Simulation summary

Within r2SCAN, without spin-orbit coupling, over all directions, CaZnO2 (space group Pnma, no. 62) is found to have a CBM effective mass of 0.38 m_e.